First-principles data

r2SCAN+rVV10 gives the etch step *RuCl3 + *Cl → RuCl4(g) (the Ru is an adatom, and takes Cl from the terrace) on Ru(0001) with 6.0 Cl per nm² on its terrace (1.01 nm² cell) a Ru-Cl separation at the saddle point (bond formed in the reaction) of 3.05 Å, a Ru-Cl distance at the transition state, a bond that the reaction breaks, shorter of two of 2.37 Å, a Ru-Cl interatomic distance at the saddle point, longer of two bonds the reaction breaks of 2.48 Å and a lower bound on the imaginary frequency of the transition state of 21 cm-1.